| compound | system | functional | remark | result |
|---|---|---|---|---|
| bare (001) surface of the monoclinic polymorph of ZrO2 | ordered monolayer of the carboxylic acid C7H6O2 (R-COOH → RCOO* + H*, R = phenyl, H* on a surface anion) | r2SCAN+rVV10 on rev-vdW-DF2 geometries | this kind of calculation missed its lab check; at one density or more, includes a rearrangement of the surface | packing density with the lowest energy per molecule (out of 2.48 and 3.73) 2.48 molecules/nm² |
| pristine Ir(111) | ordered monolayer of the phosphonic acid C8H19O3P (R-PO(OH)2 → RPO3* + H2, R = octyl) | r2SCAN+rVV10 on rev-vdW-DF2 geometries | this kind of calculation missed its lab check | packing density with the lowest energy per molecule (out of 3.93, 4.49 and 5.24) 4.49 molecules/nm² |